Computed values

r²SCAN molecular dynamics gives the recoil ejection of TiCl from the surface of (100)-oriented TiN with 8.4 × 10¹⁴ chlorine atoms/cm² added to its bare surface (kick along the outward normal to the group TiCl as a whole, which has 5 Ti-N bonds to the surface and whose Ti lies 2.21 Å below the highest atom, 0.71 nm² cell at 0 K, one trajectory after a recoil of 10.87 eV) a sphere-integrated magnetic moment on the TiCl fragment after 10.25 fs of 0.00 Bohr magnetons, a sphere-integrated magnetic moment on the TiCl fragment after 21.51 fs of 0.69 Bohr magnetons, a sphere-integrated magnetic moment on the TiCl fragment after 33.32 fs of 1.03 Bohr magnetons, a sphere-integrated magnetic moment on the TiCl fragment after 46.19 fs of 1.44 Bohr magnetons, a sphere-integrated magnetic moment on the TiCl fragment after 60.48 fs of 1.64 Bohr magnetons and a sphere-integrated magnetic moment on the TiCl fragment after 74.55 fs of 1.64 Bohr magnetons.